Within TM, β-diniobium nitride is found to have a near-Fermi-level density of states (DOS, window half-width ≈ 0.2 eV) of 0.391 states/eV per atom.
Al₅CuTi₂ (space group P4/mmm, No. 123) was studied in WC, where its near-Fermi-level density of states (DOS, window half-width ≈ 0.2 eV) equals 0.950 states/eV per atom.